rev-vdW-DF2 gives BaBi3Ca2 (P63/mcm, hexagonal) a density of 6.21 g/cm³, an energy above competing phases of 69 meV/atom and a states at Fermi level of 0.12 per eV per atom.

DFT-r2SCAN gives SbSe3Y (Pnma, orthorhombic) a density of 5.55 g/cm³, an energy above competing phases of 69 meV/atom and a cohesive energy of 4.02 eV/atom.

r2SCAN+U gives Cs2Cu2Mo3O12 (P212121, orthorhombic) a density of 4.49 g/cm³ and an energy above competing phases of 27 meV/atom.

r2SCAN+rVV10 predicts that Pd2P3S (Pbcn) has a density of 5.37 g/cm³, an energy above competing phases of 9 meV/atom and a cohesive energy of 4.26 eV/atom.

r2SCAN+rVV10 predicts that Ag2F7NO (P1, triclinic) has a density of 3.94 g/cm³, an energy above competing phases of 20 meV/atom and a cohesive energy of 2.83 eV/atom.

DFT-r2SCAN predicts that Sc2TcAg (P4/mmm) has a density of 6.69 g/cm³, an energy above competing phases of -2 meV/atom, a cohesive energy of 4.60 eV/atom and a states at Fermi level of 0.60 per eV per atom.

r2SCAN+U gives Ba2FeNdO6 (Fm-3m, cubic) a density of 6.51 g/cm³ and an energy above competing phases of 32 meV/atom.

r2SCAN+rVV10 predicts that alpha-Bi2Mg3 has a density of 5.91 g/cm³, an energy above competing phases of -75 meV/atom and a cohesive energy of 2.42 eV/atom. In experiments on it, the density is 5.945 g/cm³ (298 K).